r2SCAN + spin-orbit coupling run on Cs₃Pb₂Br₃Cl₄ in Immm, no. 71 finished: valence-band spin splitting = 0.00 meV, valence-band spin-splitting constant = 0.00 eV Å, SOC-induced conduction-band spin splitting = 0.00 meV, spin-splitting strength α in the conduction band = 0.00 eV Å